Q: What does DFT-PBEsol give for the (10-10) surface of CePd2In in P63/mmc (8.0 Å film)?
A: The work function is 3.4 eV.

Task: estimate the MACE-MPA-0 (machine-learned potential) result for the (100) surface of RhAl8 in I4/mmm (8.4 Å film).
Answer: surface energy 0.9 J/m2

Q: What does DFT (LDA) give for rhombohedral LiSbF6 in R-3?
A: The theoretical smallest direct gap is 4.935 eV.

Q: What does DFT-HSE06 give for Re substituting for Ta (ReTa) in orthorhombic Ta2O5 in Cmmm (1 in 8) (remark: doubtful: it includes the strain energy of another functional's geometry)?
A: The substitution energy is 6.1 eV.